Q: What does optB88-vdW//r2SCAN+rVV10 give for the reaction O-H* + MoO2Cl2 → O-MoO2Cl* + HCl at a full inhibitor layer of aniline (bound by aniline + OH* → C6H6N* + H2O; 3.4 per nm²) on amorphous SiO2 surface with an OH density of 4.1 nm⁻² (1.45 nm² cell) (remark: not checked against measurements; one patch of a glass that a learned potential made; the slab has a lower form)?
A: The ETS − E(separated reactants) is 1.05 eV, the activation barrier from the adsorbed state is 1.76 eV, the adsorbed-product state energy with respect to the isolated reactants is -0.21 eV and the overall reaction energy, separated reactants to separated products is 0.19 eV.